DFT results

Calculations on monoclinic Mn₅MgBr₁₂ in C2/m with HSE yield a theoretical band gap E_g of 4.1 eV.

Calculations on rhombohedral InAuAg₂Ca₄ in R-3m with r²SCAN yield a theoretical band gap E_g of 0.0 eV.